We ran r²SCAN on DyTl3 (Pm-3m) (remark: 4f moments left out) and found that its net magnetic moment μ is 0.00 μB per atom.
When Tl2SiCl6 (Fm-3m) is calculated with r2SCAN+rVV10, the net magnetic moment μ is 0.00 μB per atom.
We ran r²SCAN on NiZnSb (F-43m) and found that its net magnetic moment μ is 0.00 μB per atom.
When CdTiS3 (I-42d) is calculated with r²SCAN, the net magnetic moment μ is 0.00 μB per atom.